Calculated properties

- SrCaAl2Si2O8F2 (space group C2), -1.5% biaxial strain in the (010) plane: PET-OMAD-S (machine-learned potential) E(ε) − E(0) 4.097 meV per atom, average in-plane normal stress (+ tensile, − compressive) -4.040 GPa
- anatase (titanium(IV) oxide), +1.6% uniaxial strain along [001], other dimensions held: PBEsol E(ε) − E(0) 1.740 meV per atom, uniaxial stress (tension positive) 3.069 GPa
- Ca3SeC3 (space group P-6m2), -0.75% uniaxial strain along [0001]: PBEsol E(ε) − E(0) 0.604 meV per atom, uniaxial stress (tension positive) -0.950 GPa
- Ge1 Li2 Ra1 Se4 (space group I-42m, no. 121), +0.8% biaxial strain in the (001) plane: PET-MAD-S 1.6 (machine-learned potential) E(ε) − E(0) 0.514 meV per atom, average in-plane normal stress (+ tensile, − compressive) 0.368 GPa
- Pd2 Ti1 (space group I4/mmm, no. 139), +3% uniaxial strain along [100]: PET-OMAD-S (machine-learned potential) E(ε) − E(0) -1.673 meV per atom, uniaxial stress (tension positive) -1.139 GPa
- Ge1 La2 Ni3 (space group P-6m2, no. 187), +1% biaxial strain in the (0001) plane, other dimensions held: MACE-MPA-0 (machine-learned potential) E(ε) − E(0) 2.557 meV per atom, average in-plane normal stress (+ tensile, − compressive) 1.975 GPa
- ordered Zn0.5Cd0.5SnPAs (space group C2, no. 5), +3% uniaxial strain along [001], other dimensions held: PET-MAD-S 1.6 (machine-learned potential) E(ε) − E(0) 5.940 meV per atom, uniaxial stress (tension positive) 2.458 GPa
- Mg3CdTe4 (space group P-43m), -1.5% uniaxial strain along [111]: PET-MAD-S 1.6 (machine-learned potential) E(ε) − E(0) 1.043 meV per atom, uniaxial stress (tension positive) -0.671 GPa